{"formula": "ZrNi4Ag", "sg": "F-43m", "xc": "DFT (r2SCAN)", "G [GPa]": 90.9, "Young's modulus [GPa]": 235, "Poisson's ratio": 0.29, "theoretical density [g/cm3]": 9.24, "hydrostatic bulk modulus [GPa]": 189, "universal elastic anisotropy index": 0.08}
{"formula": "Ti2CuSi2", "sg": "C2/m", "xc": "DFT (r2SCAN)", "G [GPa]": 86.6, "Young's modulus [GPa]": 220, "Poisson's ratio": 0.27, "theoretical density [g/cm3]": 5.06, "hydrostatic bulk modulus [GPa]": 158, "universal elastic anisotropy index": 0.47}